When copper replacing silicon (Cu(Si)) in α-quartz silica (space group P3221) (charge -2, spin 1/2, about C2 symmetry, nucleus: Si with 4 O at 1.55 to 1.65 Å, 3.12 Å from the atom with the most spin, mean of 2 alike) is calculated with HSE06 (remark: the isotropic part lacks core polarization), the smallest-magnitude principal value of the ²⁹Si hyperfine tensor is 0.78 MHz, the intermediate-magnitude principal value of the ²⁹Si hyperfine tensor is 1.76 MHz and the largest-magnitude principal value of the ²⁹Si hyperfine tensor is 2.94 MHz.